Calculated properties

tetragonal (P42/nmc) Hf0.5Zr0.5O2 with Ca on 6.25% of the cation sites and compensating vacancies on 3.12% of the O sites, clamped to the polar phase's (111) plane at -2% biaxial strain, in its own lowest orientation, one quasi-random Hf15Zr15Ca2O62 cell by GGA-PBEsol (remark: not checked against measurements; the tetragonal cell is distorted, and is tetragonal only on average) => tr(ε∞)/3 5.18
gas-phase reaction SeHBr → SeH + Br by PBE0-D3(BJ) => BDE at 298 K 212.2 kJ/mol, entropy of reaction at 298 K and 1 bar 105 J/(mol K)
the reaction CH3C(C)O* → CH3CC* + O* on Cu(111) by harmonic transition-state theory on RPBE//rev-vdW-DF2 => log10 k_fwd (s⁻¹) at 200 °C -1.8, log10 k_fwd (s⁻¹) at 300 °C 0.7, log10 k_fwd (s⁻¹) at 400 °C 2.5, log10 of the site-normalized backward rate constant in s⁻¹ at unit coverages, 300 °C 3.7
rutile TiO2 with 2 Ga for Ti and 1 O vacancy in 8 formula units, lowest arrangement found, (101) film clamped to the lattice of IrO2, space group P1 by GGA-PBEsol (remark: not checked against measurements; for one orientation of the dopants) => wavenumber of the lowest-lying optic mode at the Brillouin-zone centre (23-atom cell, no LO–TO splitting) 65 cm-1, frequency of the highest zone-center optical mode (23 atoms per cell, no LO/TO splitting) 838 cm-1
elementary step CH3CHOH* + * → CH2CHOH* + H* on W(110) by RPBE//rev-vdW-DF2 => forward barrier Ea,fwd, referenced to the adsorbed reactant 0.49 eV
the aqueous equilibrium [Ti(OH)4(H2O)2] + C2H5NO2 ⇌ [Ti(C2H4NO2)(OH)3(H2O)] + 2 H2O, ligand, in any protonation state: acetohydroxamate by PBE0-D3(BJ)/SMD//B3LYP-D4 with 12 explicit outer waters (remark: not checked against measurements, and ωB97M-V/SMD's mean absolute error on binding constants is 1.8 log units) => log10 equilibrium constant (25 °C) 12.2
S substituting for Ru at the Σ3 (112)[1-10] symmetric tilt grain boundary in CsCl-type RuAl, most stable site, one solute atom per 0.87 nm² by r²SCAN (remark: the host has moments that may be an artifact) => shortest S-Ru distance from the solute 2.34 Å, shortest S-Al distance from the solute 2.42 Å, Bader charge on the S solute atom -1.16 e, atomic volume of the S solute (Voronoi) 14.2 Å^3
(001)Si/SiO2 structure (model no. 3), Si atom (bonded to 3 Si at 2.37 to 2.42 Å; 1.9 Å from the defect's centre; 3.9 Å into the Si from the interface) at a Si vacancy (charge +1; spin moment 1 μB; 4.8 Å into the Si from the interface) in a stack by PBEsol ΔSCF on HSE06 geometries (remark: atoms' shifts narrowly missed their lab check; one small model of the interface; the frozen core made Si's shifts 12% too large in test molecules) => initial-state Si 2p CLS vs. the mean line of the defect-free Si interior 0.83 eV, Si 2p XPS shift, screening part (ref. average peak position inside defect-free silicon) -0.38 eV
layered hexagonal phase of GaN containing magnesium at 25% and zirconium at 25% of the cation sites, constrained to stay flat, stress-free, one quasi-random Ga24Mg12Zr12N48 cell by r²SCAN+rVV10 => cell volume divided by the number of cation sites 24.23 Å^3, axial ratio c/a 1.301
BaCuSn2 [Cmcm], r2SCAN structure, axes c < a < b by HSE06 => G/A (ballistic) across (001) 0.472 ×10¹⁵ S/m², G/A (ballistic) across (100) 0.445 ×10¹⁵ S/m², G/A (ballistic) across (010) 0.201 ×10¹⁵ S/m², G/A (ballistic) across (110) 0.443 ×10¹⁵ S/m², G/A (ballistic) across (101) 0.427 ×10¹⁵ S/m², G/A (ballistic) across (011) 0.466 ×10¹⁵ S/m²
amorphous Al2O3 surface with an OH density of 7.2 nm⁻², butyltrihydroxysilane adsorbed, 1.11 nm² cell, gas at 10 Pa by transition-state theory on r²SCAN+rVV10 (remark: not checked against measurements; one patch of a glass that a learned potential made; the slab has a lower form) => log10 of the equilibrium fractional coverage of the molecular (non-dissociated) precursor state at 250 °C, ignoring its reactions 0.0
In-Zn-O in the amorphous phase (In:Zn at. ratio 1:1), O atom (bonded to 4 Zn; 2.84 Å from the defect) at an O vacancy holding one H (charge +1; as H on metal; the missing O was bonded to 1 In and 3 Zn; nearest metals Zn at 1.9 Å, Zn at 2.0 Å, Zn at 2.1 Å, Zn at 2.7 Å and In at 3.0 Å) by LAK on r²SCAN geometries (remark: such values missed their lab check; a learned potential made the glass; includes a lasting rearrangement of the glass) => nuclear quadrupole coupling constant C_Q of ¹⁷O -1.97 MHz
InGaZnO4:Ce (R3m, 25% substitution on the In site, [Ce] = 3.1×10²¹ cm⁻³), crystal with Ga and Zn in separate layers, periodic array of neutral dopants, at the undoped r2SCAN lattice, no spin-orbit coupling by TASK on r²SCAN geometries (remark: not checked against measurements; dopant states pin the Fermi level, so the carrier count is an estimate) => projection of the CBM state onto Ce 0.7 %, conduction band edge spin splitting (minority minus majority) 0.012 eV
diamond cubic Si [Fd-3m], interstitial Mn, net spin 4 μB at charge +1 and 3 μB at charge 0 by r²SCAN (remark: this method missed its lab check) => ε(+/0) − Ev 0.47 eV, Ec − ε(+/0) 0.31 eV; vs measured: Si (Fd-3m): defect level above the valence band = 0.75 eV (for Mn, donor (0/+), interstitial), defect level below the conduction band = 0.42 eV (for Mn, donor 0/+, interstitial)
bare m-HfO2(-111), band of the Mo-O stretch of O bonded to Hf and Mo (the higher in wavenumber of 2 such; one mode per cell) at the reacting site after the step MoO2Cl2 → MoO2Cl* + Cl*, 1.3 nm² cell by r²SCAN+rVV10 (remark: the product may have lower forms) => mean bond length ⟨r⟩ of the stretching bonds 1.720 Å, bond-projected interatomic force constant in Cartesian coordinates 41.2 eV/Å²
MoOI on O/Mo(110) at an O precoverage of 10.7 atoms/nm², 1.12 nm² cell by rev-vdW-DF2 (remark: the layer rearranges into a higher form than its reference, and a lower one may exist; the layer has a lower arrangement that the search missed) => shortest bond from adsorbate Mo to surface Mo 2.43 Å, nearest-neighbour I_ads–Mo_surf distance 2.98 Å, nearest-neighbour O_ads–Mo_surf distance 2.06 Å, Mo-I bond length of the adsorbed species 2.77 Å, Mo-O bond length of the adsorbed species 2.06 Å
a-Si3N4 with 4.3 NH2/nm² and 4.3 NH/nm², reaction N-H* + HfCl4 → N-HfCl3* + HCl at a full inhibitor layer of 1,2,4-triazole (bound by triazole + NH2* → C2H2N3* + NH3; 3.4 per nm²), less one molecule per cell,, 1.16 nm² cell by r²SCAN+rVV10 (remark: not checked against measurements; its edge-sharing tetrahedra may be unusually reactive; one patch of a glass that a learned potential made; the slab has a lower form) => reaction energy to the adsorbed products, relative to the separated reactants 0.27 eV, overall reaction energy, separated reactants to separated products 0.54 eV
Ru(0001) surface with a 1/4 ML p(2×2) oxygen adlayer in hcp hollow sites, Cl atom (bonded to Si; one of 3 alike) of intact adsorbed SiCl4, coverage 0.99 per nm² by RPBE ΔSCF on r²SCAN+rVV10 geometries (remark: not checked against measurements; at best metastable, as a reacted form is lower) => Cl 2p3/2 binding energy shift relative to Cl bonded to Si in gas-phase SiCl4 (work function of the adsorbate-free surface added) -1.22 eV
C at the coincidence boundary between Cu (111) and Ti (0001), one solute atom per 0.66 nm², matched at 4:3 surface cells, rotated by 30°, Ti strained by -0.6% and -0.6% by RPBE (remark: the same calculation in r2SCAN missed its lab check; an idealized interface, with no sites tried inside the Ti; a lower, rearranged form isn't counted; the conductor would break within itself first) => change in ideal work of separation per segregant atom, Rice-Wang thermodynamic model, segregant on the Cu fracture surface (negative if embrittling) 1.94 eV
elementary step cyclo[CH(SiI)CHCHCHCH]_ads → cyclo[CH(Si)CHCHCHCH]_ads + I_ads at the Si-terminated TaSi2(10-12) surface by harmonic transition-state theory on optB88-vdW//rev-vdW-DF2 (remark: the same calculation in rev-vdW-DF2 missed its lab check on barriers; the barrier may be too low, as DFT didn't follow the whole path) => log10 k_fwd (s⁻¹) at 200 °C 10.9, log10 k_fwd (s⁻¹) at 300 °C 11.2, log10 k_fwd (s⁻¹) at 400 °C 11.3
amorphous SiO2 with 4.1 OH per nm², imidazole adsorbed, 1.45 nm² cell by ωB97M-V//r²SCAN+rVV10 (remark: not checked against measurements; one patch of a glass that a learned potential made; the slab has a lower form) => adsorption energy for molecular (undissociated) adsorption, negative if favourable -1.26 eV
vapor-phase ZrCl3(O2CH) splitting into neutral ZrCl3 and O2CH fragments by ωB97M-V//ωB97X-D3(BJ) (remark: not checked against measurements) => bond cleavage energy at 0 K 5.29 eV
amorphous InGaZnO4 surface with an OH density of 6.9 nm⁻², reaction O-H* + HfCl4 → O-HfCl3* + HCl at a full inhibitor layer of (dimethylamino)trimethylsilane (bound by SiMe3(NMe2) + H* → SiC3H9* + C2H7N; 3.4 per nm²), less one molecule per cell,, 1.16 nm² cell, gas at 10 Pa by transition-state theory on rev-vdW-DF2//r²SCAN+rVV10 (remark: not checked against measurements; from a constrained structure, not a true saddle; one patch of a glass that a learned potential made; the rate leaves out the wait in a deeper state, so may be far too fast; the slab has a lower form; the top may be a constrained point on the way into the layer; with estimated vibrations) => log10 of the net turnover frequency in s⁻¹ at 150 °C, neglecting competing reactions -1.6, log10 of the net turnover frequency in s⁻¹ at 250 °C, neglecting competing reactions -1.4, log10 of the net turnover frequency in s⁻¹ at 350 °C, neglecting competing reactions -1.2
the gas-phase dissociative electron attachment e⁻ + VO(OH)3 → VO(OH)2⁻ + OH by r²SCAN-D4//ωB97X-D3(BJ) (remark: not checked against measurements) => Eth (thermochemical, 0 K) 3.29 eV
reaction SiH4* + Br* → SiH3* + HBr* on Si-terminated ZrSi2(021) (axes c < a < b) by harmonic transition-state theory on RPBE//rev-vdW-DF2 (remark: a lower path, on which other bonds change too, may exist) => log10 of the forward rate constant in site⁻¹ s⁻¹ at 200 °C and unit coverages -4.1, log10 of the forward rate constant in site⁻¹ s⁻¹ at 300 °C and unit coverages -1.1, log10 of the forward rate constant in site⁻¹ s⁻¹ at 400 °C and unit coverages 1.0, log10 of the site-normalized backward rate constant in s⁻¹ at unit coverages, 300 °C 4.8
the aqueous cleavage of the Si-N bond of Si(NH2)2F-NHSiH3 (a cluster model of silicon nitride) by F⁻, 6 further explicit waters, etchant at 1 mol/L, associative path by ωB97M-V/SMD//B3LYP-D4 (remark: this method missed its lab check) => Gibbs free energy of association of the separated reactants into the reactant complex at 25 °C 9.1 kJ/mol, Gibbs free energy of the first transition state (Si-O bond formation) relative to the separated reactants at 25 °C 39.8 kJ/mol, relative free energy ΔG of the adduct IM1 at 25 °C (separated reactants taken as zero) 35.3 kJ/mol, ΔG‡ of TS2 (2 H transfers) measured from the separated reactants at 25 °C 53.6 kJ/mol, Gibbs free energy change from the separated reactants to the second intermediate, an adduct, at 25 °C 46.9 kJ/mol, ΔG(separated reactants → H-transfer TS3) at 25 °C 51.0 kJ/mol
wurtzite-type AlN with lutetium substituted on 16.7% of the cation sites, (0001) film at +2% biaxial strain, one quasi-random Al40Lu8N48 cell by LDA (remark: not checked against measurements) => unit-cell parameter a 3.252 Å, c-axis lattice constant 4.908 Å
gas-phase reaction of Ir(CH2CHCH2)(CO)3 with HCl giving the oxidative-addition product IrH(CH2CHCH2)Cl(CO)3 by ωB97X-D3(BJ) => entropy of activation at 298 K and 1 bar (singlet pathway, from separated reactants) -128.2 J/(mol K), change in zero-point energy on going from the free reactants to the singlet transition state -2.3 kJ/mol
H interstitial near the amorphous HfO2/amorphous InGa3Zn2O8 interface, 3.3 Å into the amorphous InGa3Zn2O8 from interface 2, bonded to 1 O at charge +1, bonded to 1 O at charge -1 by HSE06 (remark: one site in one model; its depth differs with its charge) => net spin moment, q = +1 0.00 μ_B, nearest-neighbor distance of the H atom, to O, charge state +1 0.974 Å, IAO charge of the H atom, charge state +1 0.35 e
amorphous GeO2, reaction Ge-O + HF → Ge-F + H-O of one molecule with one Ge-O bond, at one 1.76 Å bond picked as typical, with the attacked Ge bonded to O at 1.75, O at 1.76, O at 1.77 and O at 1.77 Å, and the leaving O to 2 Ge at an angle of 126° to the bond, at the transition state by r²SCAN+rVV10 (remark: a learned potential made the glass; the attacked bond doesn't fully break) => imaginary vibrational frequency with the remaining glass atoms frozen 518 cm-1, Ge···O separation of the attacked centre and the leaving atom 1.92 Å, separation between the Ge under attack and the incoming molecule's F 2.03 Å, r(F_mol···H_transferred) 1.17 Å, O···H distance (leaving atom to transferred atom) 1.21 Å
electron-induced dipolar dissociation of gaseous Y(SH)2 into Y(SH)⁺ and SH⁻ by CCSD(T)//ωB97X-D3(BJ) (remark: not checked against measurements) => Eth (thermochemical, 0 K) 7.72 eV
P substituting for Al at the Σ9 (221)[1-10] symmetric tilt grain boundary in CsCl-type NiAl, 1.35 solute atoms per nm² by r²SCAN + Landauer transport (remark: this method missed its lab check on pure metals' clean boundaries; a lower structure may exist; may not be converged) => added area-specific resistance vs. the undoped boundary -0.060 fΩ m², resistance-area product 1.05 fΩ m², ⟨R⟩, average electron reflection probability 52.7 %, conductance per area from the Landauer formula 0.5014 ×10¹⁵ S/m²